Ruddlesden–Popper Sr3V2O7 in I4/mmm, +3.6% uniaxial strain along [100], other dimensions held by DFT-r2SCAN => net magnetic moment μ 0.17 Bohr magnetons per atom
barium titanium selenide in No. 221 by DFT-PBEsol => frequency of the lowest Γ-point optical mode (negative values denote imaginary frequencies) 33.59 cm^-1
cubic perovskite TlNiF₃ in No. 221 by DFT-HSE06 => CBM effective mass 0.76 mₑ
C₁₀H₈Cl₂CuI₂N₂ in No. 2, +1% uniaxial deformation along [100] by HSE06+D3(BJ) (remark: doubtful) => CBM effective mass 2.97 mₑ
W₂S in No. 12 by DFT-r2SCAN => D(E) averaged from about 0.4 eV below to about 0.4 eV above E_F 0.493 states/eV per atom
HfPt₂S₂Se₄ in No. 156 by vdW-DF2 => volume 24.9 Å3/atom
zinc diphosphide in No. 160, +1% isotropic strain within the (11-20) plane by DFT-HSE06 => D(E) averaged from about 0.2 eV below to about 0.2 eV above E_F 0.272 states/eV per atom, average band velocity magnitude at E_F 11.09 10⁵ m/s
La3LuCo4Sn2 in Amm2 by DFT-r2SCAN (remark: doubtful: it relaxed to a cell whose proportions differ from the given one's by over 8%) => D(E) averaged from about 0.2 eV below to about 0.2 eV above E_F 0.661 states/eV per atom, electron spin polarization in an energy window around E_F -29.51 %, maximum local spin moment 1.444 μB
In₄Ga₃AlSb₈ in No. 115 by TASK => photon energy at which the absorption coefficient reaches 10 μm⁻¹ 1.819 eV, optical reflectance for 589 nm light 36.88 %, n at 589 nm 3.952, 193 nm extinction coefficient 2.413
calcium metatantalate in No. 12 by DFT-HSE06 => calculated energy band gap 5.82 eV; vs experimental value: CaTa2O6 (phase not stated): band gap = 4.0 eV
Mn₄Co₅ in No. 139 by DFT-r2SCAN => net magnetic moment μ 2.53 Bohr magnetons per atom
Hf₂NbS₃Te₃ in No. 156 by rev-vdW-DF2 => enthalpy of formation -1.07 eV per atom